- substitutional Sn at the Ta site 1.2 Å below the Si-terminated TaSi2(10-12) surface, Sn moves off-site on relaxation: r2SCAN+rVV10 on rescaled rev-vdW-DF2 geometries (remark: the same calculation in rev-vdW-DF2 missed its lab check on pure metals) substitutional energy of Sn at the Ta site (reference states: crystalline α-Sn and Ta) 1.91 eV
- Al(111) with one Al atom 2.4 Å below the surface replaced by Mn: BEEF-vdW on rescaled rev-vdW-DF2 geometries (remark: the same calculation in rev-vdW-DF2 missed its lab check on pure metals) energy of substituting a free manganese atom for aluminum, with the removed atom going to solid aluminum -3.69 eV, energy of the impurity at this site relative to the same kind of site 4.7 Å deep (negative means more stable here) 0.15 eV
- Ir(100) with one Ir atom 3.8 Å below the surface replaced by Ge: rev-vdW-DF2 (remark: this method missed its lab check on pure metals; the real surface reconstructs, unlike this one) energy to replace one iridium atom with germanium using the elemental solids as reservoirs 0.59 eV
- substitutional copper on an tantalum site in a-Ta4N, sample mean, one value per site: PBEsol on r2SCAN geometries (remark: not checked against measurements; a learned potential made the glass) substitution energy relative to bulk Cu and bulk Ta 1.04 eV
- Si-terminated NiSi2(111) with one Si atom in the surface plane replaced by Zr: BEEF-vdW on rescaled rev-vdW-DF2 geometries (remark: the same calculation in rev-vdW-DF2 missed its lab check on pure metals) energy to replace one silicon atom with zirconium using the elemental solids as reservoirs 0.25 eV, energy of the impurity at this site relative to the same kind of site 4.6 Å deep (negative means more stable here) 0.09 eV
- single Pt-for-Mo substitution in the uppermost atomic plane of Mo(111): r2SCAN+rVV10 on rescaled rev-vdW-DF2 geometries (remark: the same calculation in rev-vdW-DF2 missed its lab check on pure metals) energy to replace one molybdenum atom with platinum using the elemental solids as reservoirs -0.98 eV, energy of the impurity at this site relative to the same kind of site 5.2 Å deep (negative means more stable here) -1.52 eV
- single S-for-Rh substitution in the uppermost atomic plane of Rh(111), S moves off-site on relaxation: RPBE on rescaled rev-vdW-DF2 geometries (remark: the same calculation in rev-vdW-DF2 missed its lab check on pure metals) formation energy of substitutional S on the Rh site relative to H2S(g) − H2(g) and Rh(s) -0.26 eV, energy of the impurity at this site relative to the same kind of site 4.3 Å deep (negative means more stable here) -1.80 eV
- Ti substituting for one Al atom at a depth of 4.1 Å in Al/Co-terminated CoAl(110): RPBE on rescaled rev-vdW-DF2 geometries (remark: the same calculation in rev-vdW-DF2 missed its lab check on pure metals) energy to replace one aluminum atom with titanium using the elemental solids as reservoirs -0.01 eV
- Ru(0001) with one Ru atom 4.2 Å below the surface replaced by Hf: rev-vdW-DF2 (remark: this method missed its lab check on pure metals) energy to replace one ruthenium atom with hafnium using the elemental solids as reservoirs -0.55 eV
- one substitutional boron atom on the titanium sublattice 4.6 Å beneath the Si/Ti-terminated (131) facet of TiSi2 in the C54 structure, a < b < c setting, B relaxes off-site: r2SCAN+rVV10 on rescaled rev-vdW-DF2 geometries (remark: the same calculation in rev-vdW-DF2 missed its lab check on pure metals; metastable, as the impurity lies lower away from the site) ΔE_sub (B from BH3(g) − 3/2 H2(g), Ti to Ti(s)) 3.94 eV
- I substituting for one Ni atom at a depth of 4.0 Å in Ni/Si-terminated NiSi(111), indexed with b < a < c: r2SCAN+rVV10 on rescaled rev-vdW-DF2 geometries (remark: the same calculation in rev-vdW-DF2 missed its lab check on pure metals; metastable, as a structure with a displaced host atom lies over 1 eV lower) ΔE_sub for μ(I) = E(HI gas) − ½ E(H2 gas) and μ(Ni) = E(FM solid Ni) 6.55 eV
- W in place of one Si atom in the top plane of the Co/Si-terminated CoSi(100) surface: RPBE on rescaled rev-vdW-DF2 geometries (remark: the same calculation in rev-vdW-DF2 missed its lab check on pure metals; the clean slab may be magnetic) energy to replace one silicon atom with tungsten using the elemental solids as reservoirs 2.23 eV
- substitutional Ti at the Ni site 0.2 Å below the Al/Ni-terminated NiAl(110) surface: rev-vdW-DF2 (remark: this method missed its lab check on pure metals) Ti-on-Ni substitutional formation energy E_form with chemical potentials from the elemental solids (Ni ferromagnetic) 1.08 eV, energy of the impurity at this site relative to the same kind of site 4.2 Å deep (negative means more stable here) -0.54 eV
- single Sb-for-Pt substitution in the uppermost atomic plane of Pt(111): RPBE on rescaled rev-vdW-DF2 geometries (remark: the same calculation in rev-vdW-DF2 missed its lab check on pure metals) ΔE_sub (Sb from SbH3(g) − 3/2 H2(g), Pt to Pt(s)) -2.63 eV, energy of the impurity at this site relative to the same kind of site 4.6 Å deep (negative means more stable here) -1.00 eV
- Ni in place of one Ir atom 0.6 Å below the Si-terminated IrSi(011) surface, axes b < a < c: BEEF-vdW on rescaled rev-vdW-DF2 geometries (remark: the same calculation in rev-vdW-DF2 missed its lab check on pure metals) Ni-for-Ir replacement energy (reference states: ferromagnetic solid for Ni, elemental solid for Ir) 0.06 eV, energy of the impurity at this site relative to the same kind of site 3.5 Å deep (negative means more stable here) -0.03 eV
- Nb(110) with one Nb atom 2.2 Å below the surface replaced by P: r2SCAN+rVV10 on rescaled rev-vdW-DF2 geometries (remark: the same calculation in rev-vdW-DF2 missed its lab check on pure metals) ΔE_sub (P from PH3(g) − 3/2 H2(g), Nb to Nb(s)) -1.05 eV, energy of the impurity at this site relative to the same kind of site 4.6 Å deep (negative means more stable here) 0.49 eV
- substitutional B at the Co site 3.8 Å below the Si-terminated CoSi2(111) surface: RPBE on rescaled rev-vdW-DF2 geometries (remark: the same calculation in rev-vdW-DF2 missed its lab check on pure metals; the thin clean slab is slightly more stable with its upper planes slid) B-for-Co substitutional energy with μ(B) = E(BH3, gas) − (3/2)E(H2, gas) and μ(Co) = E(FM bulk Co) per atom 0.80 eV
- W in place of one Cu atom 3.7 Å below the Cu(110) surface: r2SCAN+rVV10 on rescaled rev-vdW-DF2 geometries (remark: the same calculation in rev-vdW-DF2 missed its lab check on pure metals) energy to replace one copper atom with tungsten using the elemental solids as reservoirs 2.26 eV
- Hf_Si in CsCl-type RuSi(110) (Ru/Si termination, site depth 2.1 Å): r2SCAN+rVV10 on rescaled rev-vdW-DF2 geometries (remark: the same calculation in rev-vdW-DF2 missed its lab check on pure metals) energy to replace one silicon atom with hafnium using the elemental solids as reservoirs -0.59 eV, energy of the impurity at this site relative to the same kind of site 4.2 Å deep (negative means more stable here) -0.14 eV
- W_Si defect 2.6 Å beneath the Si-terminated MnP-type RhSi(011) surface, indexed with b < a < c: r2SCAN+rVV10 on rescaled rev-vdW-DF2 geometries (remark: the same calculation in rev-vdW-DF2 missed its lab check on pure metals; a whole plane shifted sideways, so it may depend on the slab's size) energy to replace one silicon atom with tungsten using the elemental solids as reservoirs 3.02 eV
- Cu in place of one Si atom 0.6 Å below the Ni-terminated δ-Ni2Si(100) surface, axes b < a < c: rev-vdW-DF2 (remark: this method missed its lab check on pure metals; the clean slab may be magnetic) energy to replace one silicon atom with copper using the elemental solids as reservoirs 2.00 eV
- substitutional bismuth on an tantalum site in a-Ta36Si14N50, sample mean, one value per site: r2SCAN (remark: not checked against measurements; a learned potential made the glass; the glass settled further at some sites; only 1 site gave a value) substitution energy relative to bulk Bi and bulk Ta 4.61 eV
- Ag on Nb's site in amorphous NbN, mean over sites: r2SCAN (remark: not checked against measurements; a learned potential made the glass) substitution energy relative to bulk Ag and bulk Nb 3.38 eV
- Si-terminated tetragonal WSi2(112) with one W atom 1.2 Å below the surface replaced by Ag, Ag moves off-site on relaxation: RPBE on rescaled rev-vdW-DF2 geometries (remark: the same calculation in rev-vdW-DF2 missed its lab check on pure metals) energy to replace one tungsten atom with silver using the elemental solids as reservoirs 2.22 eV, energy of the impurity at this site relative to the same kind of site 5.1 Å deep (negative means more stable here) -1.02 eV
- Mo in place of one Pd atom in the top plane of the Pd(111) surface: r2SCAN+rVV10 on rescaled rev-vdW-DF2 geometries (remark: the same calculation in rev-vdW-DF2 missed its lab check on pure metals) energy to replace one palladium atom with molybdenum using the elemental solids as reservoirs -0.40 eV, energy of the impurity at this site relative to the same kind of site 4.5 Å deep (negative means more stable here) 0.83 eV
- single Si_Ru defect in the first atomic layer of Al/Ru-terminated RuAl(110): RPBE on rescaled rev-vdW-DF2 geometries (remark: the same calculation in rev-vdW-DF2 missed its lab check on pure metals) energy to replace one ruthenium atom with silicon using the elemental solids as reservoirs -0.62 eV, energy of the impurity at this site relative to the same kind of site 4.2 Å deep (negative means more stable here) -1.37 eV
- P in place of one Si atom 2.7 Å below the Si-terminated hexagonal MoSi2(10-11) surface: RPBE on rescaled rev-vdW-DF2 geometries (remark: the same calculation in rev-vdW-DF2 missed its lab check on pure metals) ΔE_sub (P from PH3(g) − 3/2 H2(g), Si to Si(s)) 0.36 eV, energy of the impurity at this site relative to the same kind of site 4.5 Å deep (negative means more stable here) -0.09 eV
- Ge in place of one Sc atom 0.2 Å below the Al/Sc-terminated Al3Sc(111) surface: r2SCAN+rVV10 on rescaled rev-vdW-DF2 geometries (remark: the same calculation in rev-vdW-DF2 missed its lab check on pure metals) energy to replace one scandium atom with germanium using the elemental solids as reservoirs 2.23 eV, energy of the impurity at this site relative to the same kind of site 4.9 Å deep (negative means more stable here) -1.15 eV
- Ti(0001) with one Ti atom 4.5 Å below the surface replaced by B: BEEF-vdW on rescaled rev-vdW-DF2 geometries (remark: the same calculation in rev-vdW-DF2 missed its lab check on pure metals; magnetic, but relaxed without spin) ΔE_sub (B from BH3(g) − 3/2 H2(g), Ti to Ti(s)) -0.34 eV
- substitutional platinum on an tantalum site in a-Ta2N, sample mean, one value per site: RPBE on r2SCAN geometries (remark: not checked against measurements; a learned potential made the glass) substitution energy relative to bulk Pt and bulk Ta 1.05 eV
- P in place of one N atom in the top plane of the N-terminated ε-TaN(10-11) surface: RPBE on rescaled rev-vdW-DF2 geometries (remark: the same calculation in rev-vdW-DF2 missed its lab check on pure metals) substitution energy (P taken from gaseous PH3 minus 3/2 H2, N returned to gaseous NH3 minus 3/2 H2) -0.14 eV, energy of the impurity at this site relative to the same kind of site 4.8 Å deep (negative means more stable here) -2.97 eV
- W(100) with one W atom 4.6 Å below the surface replaced by Mg: BEEF-vdW on rescaled rev-vdW-DF2 geometries (remark: the same calculation in rev-vdW-DF2 missed its lab check on pure metals) energy to replace one tungsten atom with magnesium using the elemental solids as reservoirs 1.69 eV